Computed values

With DFT (PBEsol), we obtain for Na3Sr3La3O2F16 (space group P1) (middle pair) a total magnetization of the cell of 2 μB, a largest local spin magnetic moment μ_spin of 0.876 μB and a pairwise interaction energy ΔE_int (positive = repulsive) of -0.005 eV. With N12, we obtain for a neutral oxygen self-interstitial (O_i) in Li2CrO2F (space group P-3m1) (24-atom cell) (remark: not the ground state) a total magnetization of the cell of 12 μB and a largest local spin magnetic moment μ_spin of 2.744 μB. Calculations on Cu substituting for Mg in Ca2MgSi2O7 (space group P-421m) (1 in 4) with DFT (PBEsol) yield a total magnetization of the cell of 1 μB and a largest local spin magnetic moment μ_spin of 0.623 μB. With DFT (PBEsol), we obtain for Re substituting for Nb in ilmenite-type LiNbO3 (space group R-3) (1 in 8) a total magnetization of the cell of 2 μB and a largest local spin magnetic moment μ_spin of 0.901 μB. Calculations on C substituting for S in zinc-blende CdS (space group F-43m) (1 in 16) with hybrid DFT (HSE06) yield a total magnetization of the cell of 2 μB and a largest local spin magnetic moment μ_spin of 0.665 μB. With r2SCAN+D4, we obtain for a neutral missing zinc atom (v_Zn) (site 1 of 5) in ordered Mg0.25Cd0.125Zn0.625O (space group P3m1) (64-atom cell) a total magnetization of the cell of 1.994 μB and a largest local spin magnetic moment μ_spin of 0.480 μB. Calculations on a neutral Li interstitial in MgH6Cu3O6Cl2 (space group P-3m1) (36-atom cell) with DFT (r2SCAN) yield a total magnetization of the cell of 5 μB and a largest local spin magnetic moment μ_spin of 0.683 μB. With hybrid DFT (HSE06), we obtain for neutral nitrogen at an interstitial site (N_i) in MnPt7Ge2Bi2 (space group I4/mmm) (24-atom cell) a total magnetization of the cell of 8.644 μB and a largest local spin magnetic moment μ_spin of 4.393 μB. Calculations on a nitrogen-on-oxygen substitution (N_O) (site 2 of 2) in Mg2VO3 (space group Immm) (1 in 18) with hybrid DFT (HSE06) (remark: doubtful) yield a total magnetization of the cell of 0.000 μB and a largest local spin magnetic moment μ_spin of 2.346 μB. With PBEsol+SOC, we obtain for a neutral missing zinc atom (v_Zn) (site 3 of 3) in ordered Mg0.5Cd0.125Zn0.375O (space group Pm) (32-atom cell) a total magnetization of the cell of 1.999 μB, a largest local spin magnetic moment μ_spin of 0.446 μB and a max. abs. orbital moment on a single atom of 0.003 μB. Calculations on a neutral Mn vacancy in Cs2MnSe2 (space group Ibam) (30-atom cell) with DFT (r2SCAN) (remark: not the ground state) yield a total magnetization of the cell of 23 μB and a largest local spin magnetic moment μ_spin of 4.408 μB. Calculations on Se substituting for O (site 1 of 4) in HfVSi2O7 (space group C2) (1 in 21) with DFT (PBEsol) yield a total magnetization of the cell of 9 μB and a largest local spin magnetic moment μ_spin of 2.288 μB. With r2SCAN+rVV10, we obtain for an arsenic-on-oxygen substitution (As_O) (site 1 of 3) in Ca2Al2O5 (space group Ima2) (10% As) a total magnetization of the cell of 1 μB and a largest local spin magnetic moment μ_spin of 0.493 μB. Calculations on an iron-on-mercury substitution (Fe_Hg) in coloradoite (HgTe) (1 in 16) with DFT (r2SCAN) (remark: doubtful: the moment doesn't fit the electron count, so bands are partly filled on this k-mesh) yield a total magnetization of the cell of 4.252 μB and a largest local spin magnetic moment μ_spin of 3.404 μB. With DFT (r2SCAN), we obtain for a neutral Al vacancy (site 5 of 6) in Al6PAs3Sb2 (space group P3m1) (48-atom cell) (remark: doubtful) a total magnetization of the cell of 0.333 μB and a largest local spin magnetic moment μ_spin of 0.072 μB. Calculations on an iron-on-tantalum substitution (Fe_Ta) (next to 5 Se and 1 Te) in ordered TaWSe3.5Te0.5 (space group Pm) (1 in 4) with hybrid DFT (HSE06) (remark: doubtful) yield a total magnetization of the cell of 1.004 μB. Calculations on a neutral missing potassium atom (v_K) in ordered Cs0.5K0.5O (space group C2/c) (32-atom cell) with DFT (r2SCAN) yield a total magnetization of the cell of 1 μB. Calculations on a cobalt-on-germanium substitution (Co_Ge) in orthorhombic GeSe (1 in 16) with DFT (LDA) yield a total magnetization of the cell of 2.902 μB and a largest local spin magnetic moment μ_spin of 2.088 μB. Calculations on a ruthenium-on-silicon substitution (Ru_Si) in orthorhombic SiS2 (1 in 16) with DFT (r2SCAN) yield a total magnetization of the cell of 2 μB and a largest local spin magnetic moment μ_spin of 1.092 μB. With DFT (r2SCAN), we obtain for a neutral O vacancy (next to 1 Al, 1 Mn and 1 W) in Al2MnWO8 (space group Cmmm) (48-atom cell) a total magnetization of the cell of 12 μB and a largest local spin magnetic moment μ_spin of 3.275 μB. With DFT (r2SCAN), we obtain for a gold-on-vanadium substitution (Au_V) (10-fold site) in SrV3O7 (space group Pmmn) (16.7% Au) a total magnetization of the cell of 4 μB and a largest local spin magnetic moment μ_spin of 0.766 μB. With r2SCAN+D3(BJ), we obtain for a neutral Cu interstitial in CaMg2S3 (space group P-3m1) (24-atom cell) (remark: doubtful) a total magnetization of the cell of 0.431 μB and a largest local spin magnetic moment μ_spin of 0.047 μB. Calculations on a neutral missing fluorine atom (v_F) (site 4 of 4) in Ge2OF4 (space group Cc) (28-atom cell) with DFT (r2SCAN) (remark: doubtful) yield a total magnetization of the cell of 0.500 μB. Calculations on a phosphorus-on-oxygen substitution (P_O) (4-fold site) in 6H-Ba4Ta2O9 (space group P63/m) (1 in 18) with r2SCAN+rVV10 yield a total magnetization of the cell of 1 μB.